Simulation summary

Formula & Symmetry & Case & Theory & Remark & Result \\
\hline
Hf3TiC2O2 & P-3m1 & - & DFT (r2SCAN) & - & formation energy from the elements -1.93 eV per atom \\
vacancy-ordered double perovskite Rb2PtCl6 & Fm-3m & -0.5% biaxial strain in the (001) plane & DFT (r2SCAN) & doubtful & hole conductivity effective mass (directional harmonic mean) 2.720 m0 \\
palladium zirconium fluoride PdZrF6 & R-3 & - & TM & - & calculated band gap 0.00 eV \\
V2NiAl2B2 & Cmmm & -3% biaxial strain in the (001) plane & PBEsol+DMFT & - & largest lasting magnetic moment of any d shell in the paramagnetic regime 0.248 μB; largest unscreened (instantaneous) d-shell local moment 1.819 μB; mass enhancement factor 1.248 \\
intermetallic VRe7 & P4/mmm & - & DFT (PBEsol) & - & compression modulus 366 GPa \\
intermetallic TiPt8 & I4/mmm & - & OFR2 & - & electronic DOS in a window of about ±0.2 eV centered on the Fermi energy 0.929 states/eV per atom \\
ThSi2-type yttrium disilicide & I41/amd & +0.5% biaxial strain in the (110) plane & SevenNet-l3i5 (machine-learned potential) & - & ΔE vs. the undeformed cell 0.378 meV per atom; average in-plane normal stress (+ tensile, − compressive) 0.621 GPa \\
In3GaP3Sb & Amm2 & - & M08-HX & - & calculated smallest valence-to-conduction band gap at the same k-point 2.937 eV \\
double perovskite LiLa2TaO6 & - & at 12 GPa & HSE06+BSE & doubtful & binding energy Eb of the lowest-energy direct exciton 0.669 eV; first bright exciton energy EX 5.061 eV; index of refraction n at a wavelength of 589 nm accounting for electron-hole attraction 2.223 \\
NbPtSSe3 & P3m1 & - & rVV10 & - & c33 40.05 GPa; c44 14.37 GPa; Hill-averaged Poisson ratio 0.268 \\
rubidium ytterbium bromide RbYbBr3 & Pm-3m & - & DFT (PBEsol) & - & average ε∞ 3.080; isotropically averaged refractive index n(λ → ∞) 1.755; Δn (ne − no) 0.000 \\
Eu2Rh2Al8SiGe3 & I4mm & at 4 GPa & DFT (r2SCAN) & - & electronic DOS in a window of about ±0.4 eV centered on the Fermi energy 0.456 states/eV per atom; maximum site-projected spin moment 6.472 μB \\
L21 Co2FeAl & - & +2.4% biaxial strain in the (110) plane & DFT (PBEsol) & - & orbital magnetic moment of the most magnetic element 0.052 μB; ΔE vs. the undeformed cell 15.64 meV per atom; average in-plane normal stress (+ tensile, − compressive) 9.057 GPa \\
In6N3PAs2 & P3m1 & - & PET-OMAD-S (machine-learned potential) & - & formation energy from the elements 0.09 eV per atom \\
WC-type ZrSe & - & - & GFN1-xTB (tight binding) & - & electronic DOS in a window of about ±0.2 eV centered on the Fermi energy 2.204 states/eV per atom; average Fermi velocity 0.549 10⁵ m/s; Voigt–Reuss–Hill shear modulus 27.54 GPa; E_Hill 69.76 GPa; c11 87.98 GPa; c12 26.90 GPa \\
PZT 50/50 (Pb2ZrTiO6) & Pmm2 & +1.5% biaxial strain in the (001) plane, other dimensions held & PBE0 & - & calculated smallest valence-to-conduction band gap at the same k-point 4.355 eV \\
intermetallic VNbWRu3 & P4mm & +1.6% biaxial strain in the (001) plane & LDA (VWN) & - & calculated band gap 0.00 eV \\
sodium bismuth oxide Na5BiO5 & C2/m & - & SevenNet-0 (machine-learned potential) & - & lowest ω_opt(Γ) (< 0 if imaginary) 98.86 1/cm \\
intermetallic Fe2Mn3Pt2Ni & Amm2 & - & DFT (PBEsol) & - & electronic DOS in a window of about ±0.2 eV centered on the Fermi energy 1.208 states/eV per atom; DOS spin polarization near EF 25.80 %; maximum site-projected spin moment 2.771 μB \\
BaSc2Te4O12 & P-1 & - & DFT (r2SCAN) & - & optical absorption threshold at 10 per micron 4.179 eV; spectral reflectance at 589 nm 11.78 %; index of refraction at 589 nm 2.045; imaginary part of the refractive index at 589 nm 0.000; index of refraction at 193 nm 2.263; imaginary part of the refractive index at 193 nm 1.213 \\
Pt2NiCoAl6 & P3m1 & - & hybrid DFT (HSE06) & - & mean atomic volume 14.7 Å³ per atom \\
Fe6CoPt2Ni & P4mm & at 7.5 GPa & DFT (r2SCAN) & - & unit-cell parameter a 2.734 angstrom; length of lattice vector c 16.15 angstrom; volumetric mass density 11.60 g/cm³; mean nearest-neighbor separation 2.495 angstrom; shortest Ni–neighbor distance in the first coordination shell 2.423 angstrom; maximum distance from Ni to its first-shell neighbors 2.923 angstrom \\
barium calcium copper phosphide BaCaCu8P4 & C2/m & +1.5% biaxial strain in the (100) plane & hybrid DFT (HSE06) & - & electronic DOS in a window of about ±0.4 eV centered on the Fermi energy 0.232 states/eV per atom \\
C15 ScCo2 & - & - & HISS & - & magnetic moment 0.67 Bohr magnetons per atom \\